PBE0-D3(BJ) on r²SCAN+rVV10 geometries run on compacted SiO2 glass, reaction Si-O + HCl → Si-Cl + H-O of one molecule with one Si-O bond, for one representative 1.62 Å Si–O bond, attacked Si coordinated by 4 O, leaving O by 2 Si, Si–O–Si angle 137° (remark: the glass is a bond-switching model; the highest of 2 saddles) finished: computed gap of the cell at Γ (at the transition state) = 6.98 eV
DFT (LDA) run on perovskite CaTiO3 with 1 Sr for Ca and 1 Zr for Ti in 8 formula units, one quasi-random cell, stress-free, space group P1, pseudocubic axes a ≤ b ≤ c (remark: not checked against measurements; the perovskite cell's tilts and polarity may come from its cation order; the cell is polar, so this may be a frozen ferroelectric's response; includes local shifts around the defects) finished: ionic polarization from formal charges = 6.5 μC/cm²
RPBE on rescaled r²SCAN geometries run on CoSi [P213], suspended (110)-oriented film, 0.62 nm in thickness,, 12 atomic planes, Si termination top and bottom (termination plane 0.58 Å above the next Co/Si plane), top face covered by 3.7 N/nm² in an ordered layer (remark: not checked against measurements) finished: adsorption energy per N atom (against ½ N2, negative if bound, without zero-point energy) = 0.47 eV
ωB97X-D3(BJ) run on gaseous InCl2(iPr-amd)⁻, doublet, anion of: dichloro(N,N'-diisopropylacetamidinato)indium finished: Hirshfeld charge on the In atom = 0.32 e, least positive Hirshfeld charge on one Cl atom = -0.44 e, most positive Hirshfeld charge on one Cl atom = -0.42 e, Hirshfeld charge on the N,N'-diisopropylacetamidinato ligand = -0.46 e, Hirshfeld spin population on the In atom = 0.64, lowest Hirshfeld spin population on one Cl atom = 0.08
DFT-r2SCAN run on one extra water molecule, undissociated or as two hydroxyl groups, in amorphous Ga-Zn oxide with Ga:Zn = 1:1, mean over sites next to voids, E_F = E_CBM, referenced to gas-phase water (remark: a learned potential made the glass; not checked against measurements, and a related check on crystals missed; without dispersion) finished: formation energy (charge 0, as two hydroxyls) = -1.00 eV, formation energy (charge 0, as a whole molecule) = -0.66 eV
r²SCAN+rVV10//rev-vdW-DF2 run on Si2H6 adsorbed on Ni/Si-terminated NiSi(111) precovered with 1.3 iPr-amd per nm², 1.54 nm² cell, iPr-amd: N,N'-diisopropylacetamidinate (remark: the same calculation in rev-vdW-DF2 missed its lab check on clean surfaces; an adsorbed state may be short-lived; the clean surface's cell may differ in width; it binds differently on the clean surface) finished: change in adsorption energy from the clean surface (positive if weaker) = 0.16 eV
vdW-DF2 run on NbCl5 on an initially clean (111) surface of CoSi2, topmost layers Si-Co-Si, molecular adsorbate, areal density 0.91 nm⁻² (remark: not checked against measurements; partly dissociated, with a bond stretched by over 18%; at best metastable, as a reacted form is lower in r2SCAN+rVV10) finished: adsorption energy (negative if bound) = 0.18 eV
ωB97M-V//ωB97X-D3(BJ) run on the gas-phase oxidative addition Ru(Me-amd)2(CO) + CH3OH → RuH(Me-amd)2(CH3O)(CO), Me-amd: N,N'-dimethylacetamidinate (remark: this method missed its lab check on activation energies; part of the path wasn't followed, so the barrier may be higher) finished: activation enthalpy at 298 K (from separated reactants, singlet path) = 70.7 kJ/mol
DFT-r2SCAN run on In-Ga-Zn oxide (amorphous, 1:4:1 metal atomic ratio), Ga atom (bonded to 4 O; to 5 O without the defect; 2.78 Å from the defect) at interstitial H (charge -1; as a hydroxyl; nearest metals Ga at 2.4 Å, Ga at 2.4 Å, Ga at 2.5 Å, In at 2.6 Å and Ga at 2.8 Å) (remark: such values missed their lab check; a learned potential made the glass; metals trap two of the electrons, and in HSE06 such forms are almost never as stable as charge +1; includes a lasting rearrangement of the glass) finished: quadrupole coupling C_Q of ⁷¹Ga = -22.2 MHz, field-gradient asymmetry η = 0.74
DFT-HSE06 run on Au-on-Si substitution near the interface of HfO2/SiO2 on Si0.75Ge0.25(001) coherently strained to Si, interface 1 (upper (001) face of Si0.75Ge0.25 under SiO2), 3.0 Å into Si0.75Ge0.25 (remark: one site in one model; one charge is only metastable) finished: transition level above valence band of Si0.75Ge0.25 (+1/0) = -0.16 eV, transition level above valence band of Si0.75Ge0.25 (-1/-2) = 1.04 eV
transition-state theory with Eckart tunneling on PW6B95-D3(BJ)//ωB97X-D3(BJ) run on gas-phase ligand exchange Ti(CH3)2CpCl + Al(CH3)3 → Ti(CH3)3Cp + Al(CH3)2Cl (remark: not checked against measurements; overstated, as the saddle lies below the reactants) finished: log10 of the rate constant in cm³ molecule⁻¹ s⁻¹ (100 °C, high-pressure limit) = -13.3, log10 of the rate constant in cm³ molecule⁻¹ s⁻¹ (200 °C, high-pressure limit) = -12.7, log10 of the rate constant in cm³ molecule⁻¹ s⁻¹ (300 °C, high-pressure limit) = -13.0, log10 of the rate constant in cm³ molecule⁻¹ s⁻¹ (400 °C, high-pressure limit) = -13.4
DD-r²SCAN run on rutile TiO2 [P42/mnm], Cu on Ti's site, net spin 4 μB at charge +1 and 3 μB at charge 0 (remark: the same atoms are lower as another defect; depends on the cell's size; such values missed their lab check) finished: effective phonon energy (charge +1, along the +1/0 configuration coordinate) = 29 meV, relaxation energy (charge 0, from the geometry of charge +1) = 1.18 eV, Huang Rhys factor (charge 0, from the geometry of charge +1) = 32, effective phonon energy (charge 0, along the +1/0 configuration coordinate) = 32 meV, emission width at 0 K (electron capture at charge +1) = 0.49 eV
harmonic transition-state theory on RPBE//rev-vdW-DF2 run on the reaction Ir(EtCp)(chd)* → Ir(EtCp)* + chd* on Ir(111) precovered with 5.6 CO per nm², 1.61 nm² cell, chd: 1,3-cyclohexadiene (remark: the barrier may be too high, as the path starts above the reactants' lowest state; DFT didn't follow the whole path; may be too fast, as any rise to the separated fragments isn't counted; the reactant is unbound in this method, so this means little) finished: log10 of the forward rate constant in s⁻¹ (200 °C) = -9.1, log10 of the forward rate constant in s⁻¹ (300 °C) = -5.3, log10 of the forward rate constant in s⁻¹ (400 °C) = -2.6
PBEsol ΔSCF on r²SCAN+rVV10 geometries run on p(2×2)-O/Pt(111) (0.25 ML, fcc hollow), C atom (in C9H15Pt; bonded to 2 H and C, and to Pt of the surface) of the adsorbed product of the step Pt(MeCp)Me3 → C9H15Pt* + H* (Pt(MeCp)Me3 dissociates at a C-H bond of the ring's methyl), areal coverage of 0.94 per square nanometer (remark: not checked against measurements; the program warned about the relaxation's electronic state; the product may have lower forms) finished: core-level C 1s binding-energy shift (relative to C bonded to H, 2 C and Pt in gaseous Pt(MeCp)Me3, C-C 1.43 Å, C-Pt 2.33 Å, after adding the adsorbate-free surface's work function) = -0.61 eV
TASK on r²SCAN geometries run on GaAs (F-43m) with Hg on 3.12% of the Ga sites (6.9×10²⁰ cm⁻³), periodic array of neutral dopants, at the undoped r2SCAN lattice, no spin-orbit coupling (remark: not checked against measurements) finished: dopant scattering potential for holes (rms matrix element times cell volume, between states 0.55 Å⁻¹ apart and 0.27 eV from the band edge) = 120 eV Å³
G0W0@ωB97X-D3(BJ)//ωB97X-D3(BJ) run on gaseous ZrF4(PMe3), name: tetrafluoro(trimethylphosphine)zirconium (remark: not checked against measurements) finished: binding energy of occupied level 7 (counted from the highest, with levels of like energy grouped) = 15.0 eV, binding energy of occupied level 8 (counted from the highest, with levels of like energy grouped) = 15.4 eV, binding energy of occupied level 9 (counted from the highest, with levels of like energy grouped) = 15.7 eV, binding energy of occupied level 10 (counted from the highest, with levels of like energy grouped) = 16.2 eV, binding energy of occupied level 11 (counted from the highest, with levels of like energy grouped) = 18.6 eV, binding energy of occupied level 12 (counted from the highest, with levels of like energy grouped) = 23.3 eV
DFT-r2SCAN run on Nb2N [P-31m], interstitial O diffusion, at the energy maximum along the (001) in-plane migration path, O 4-fold coordinated by Nb finished: Bader charge of O = -1.30 e, Bader volume of O = 9.9 Å³
LAK on r²SCAN geometries run on sulfur-doped cubic BN (space group F-43m), 1.56% N-site substitution, 1.3×10²¹ cm⁻³, periodically doped with neutral impurities, r2SCAN cell parameters from before doping, excluding SOC (remark: the same calculation in HSE06 missed its lab check) finished: optical effective mass (undoped host with as many electrons in rigid bands) = 0.426 m_e, unscreened plasma energy (undoped host with as many electrons in rigid bands) = 2.07 eV
RPBE//rev-vdW-DF2 run on reaction SiH2I2* → SiH2I* + I* on Si-terminated NbSi2(10-12) precovered with 3.9 N(CH3)2 per nm², supercell area of 1.53 nm² (remark: not checked against measurements; an adsorbed state may be short-lived; it may split as it lands; the layer rearranges into a higher form than its reference, and a lower one may exist) finished: reaction energy (each species adsorbed separately) = 0.24 eV
rev-vdW-DF2 run on substitutional Ni impurity at a lattice site 4.6 Å beneath the (100) surface of Mo (remark: run without spin, though it may be magnetic) finished: height of Ni above the clean surface's top atoms = -4.64 Å, displacement of Ni from the lattice site = 0.05 Å, distance from Ni to the nearest Mo = 2.71 Å, Bader charge of Ni = -0.43 e, largest displacement of a host atom = 0.09 Å
DFT-HSE06 run on monoclinic HfO2 [P21/c], S on O's site next to W on Hf's site, charge -1, spin 3/2, on the O site with 3 Hf at a mean 2.08 Å, about C1 symmetry, nucleus: O with 3 Hf at 2.04 to 2.11 Å, 3.0 Å from the atom with the most spin finished: principal ¹⁷O hyperfine value (smallest in size) = -5.48 MHz, principal ¹⁷O hyperfine value (middle in size) = -5.83 MHz, principal ¹⁷O hyperfine value (largest in size) = -9.52 MHz, core-polarization part of the isotropic ¹⁷O hyperfine coupling = 0.85 MHz
r²SCAN+rVV10 run on H-Ge(111) surface with each top Ge atom singly terminated, etch step (*Ge)GeH2F → *GeH + GeHF(g) (GeHF leaving), cell area 1.25 nm² finished: length of the new Ge-H bond in the product = 1.54 Å
DFT-HSE06 run on α-Al2O3 [R-3c], H_i–Ga_Al, total magnetic moment 0 μB for q = +1 and 1 μB for q = 0, metastable configuration at q = +1 (remark: one charge is never the lowest (negative U)) finished: transition level above valence band (+1/0) = 5.98 eV, transition level below conduction band (+1/0) = 2.14 eV
DFT-r2SCAN run on amorphous InGaZnO4 (cooled at 270 K/ps), O atom (bonded to 1 Ga and 2 Zn; 3.95 Å from the defect) at interstitial H (charge +1; as a hydroxyl; nearest metals Zn at 2.3 Å, Zn at 2.5 Å, Ga at 2.7 Å, Ga at 3.0 Å and In at 3.0 Å) (remark: not checked against measurements; a learned potential made the glass; without the cell's charged background, about 0.2 eV higher per unit of positive charge; with the core hole its sign may differ) finished: initial-state O 1s binding-energy shift (relative to its element's mean in the defect-free film) = -0.26 eV, initial-state O 1s binding-energy shift (relative to the same atom without the defect) = -0.01 eV